DFT results

- ZnSiN₂ (#187): LDA (remark: without LO-TO splitting) highest Γ-point phonon frequency 740 1/cm
- BeCdNF (P3m1), at 5 GPa: PBEsol cell parameter along the c axis 5.326 Å, density 4.886 g/cm³, average nearest-neighbour interatomic distance 1.788 Å
- InGa₄P₅ (#44), +3% uniaxial strain along [100]: GFN1-xTB (tight binding) E(ε) − E(0) 5.944 meV per atom, uniaxial tensile stress (negative in compression) 2.738 GPa
- Co₂P (#225), +2.25% biaxial strain in the (001) plane: LDA softest optical mode frequency at q = 0 (negative if unstable) 290.7 1/cm
- Ag₂Cd (#139), +1.5% biaxial strain in the (001) plane: r2SCAN DOS near EF (about ±0.2 eV) 0.274 states/eV per atom
- ScTaO₄ (#115): GW (G₀W₀@PBE) calculated energy band gap 3.83 eV
- Sn₄SiGe₃ (#6): r2SCAN+rVV10 DOS near EF (about ±0.2 eV) 0.010 states/eV per atom
- Fe2CoAl (P4/mmm): PBE DOS near EF (about ±0.2 eV) 0.835 states/eV per atom, ⟨vF⟩ 2.345 10⁵ m/s, spin polarisation in the vicinity of the Fermi level -67.63 %, elastic stiffness c11 180.7 GPa, elastic stiffness c12 180.5 GPa, elastic stiffness c13 141.4 GPa
- Ag2P (P6/mmm): PBE DOS near EF (about ±0.2 eV) 0.387 states/eV per atom, ⟨vF⟩ 7.450 10⁵ m/s
- InAl5N6 (P31m): PBE εs 9.5
- alpha-quartz GeO2 (P3221): GLLB-SC electron effective mass m* 0.46 m0
- Rb₂AgSb (#63), -0.8% biaxial strain in the (100) plane: LDA electron effective mass m* 0.25 m0
- BaPbTiSnO₆ (#82): PBEsol (remark: doubtful) orientationally averaged effective hole mass (harmonic average) 1.704 m0
- Ga₂NP (#115): HSE06 calculated direct band gap 0.343 eV
- In₂Al₃P₅ (#44): PBEsol distance from phosphorus to the furthest atom in its first coordination sphere 2.541 Å
- SnSiO4 (Cmmm): PBEsol average volume per atom 9.9 Å³ per atom
- As4S3Se3, sheet: HSE06@PBE calculated energy band gap 1.36 eV
- Hf₃Ge₂ (#194): PBE density 9.996 g/cm³, average nearest-neighbour interatomic distance 2.642 Å, cell length a 3.776 Å, cell parameter along the c axis 18.32 Å, ⟨dNN⟩ (Ge site, 6-fold coordination) 2.663 Å
- VSiC2 (P3m1), -0.8% biaxial strain in the (0001) plane: PBEsol cell length a 3.082 Å, cell parameter along the c axis 10.40 Å, density 3.999 g/cm³, average nearest-neighbour interatomic distance 1.892 Å, min. V–1NN distance 1.910 Å, distance from vanadium to the furthest atom in its first coordination sphere 1.999 Å
- CuPt-ordered In₂PAs, +1% uniaxial strain along [0001]: PBEsol mean strain normal to the load axis -0.225 %
- SnPbSSe, 2D sheet: PBE (remark: doubtful: the k-points may have missed a band edge, or a crossing of bands) ionization energy 3.94 eV
- EuGaO₃ (#12), +1.6% uniaxial strain along [100], other dimensions held: PBEsol average nearest-neighbour interatomic distance 1.986 Å, min. Eu–1NN distance 2.336 Å, distance from europium to the furthest atom in its first coordination sphere 2.427 Å
- GeSc2Se2Te2 (P1): PBEsol average volume per atom 25.3 Å³ per atom
- LiCaVO₄ (#63): PBE+U cell length a 6.070 Å, cell length b 9.150 Å, cell parameter along the c axis 6.669 Å